We ran ωB97M-V with measured sublimation enthalpies and rev-vdW-DF2's formation energy of the solid on the reaction RhH(PF3)4(g) + 2 SiH3Cl(g) → RhSi(s) + 4 PF3(g) + SiCl2(g) + 7/2 H2(g) (remark: this method missed its lab check) and found that its enthalpy of reaction at 298 K is 1.11 eV.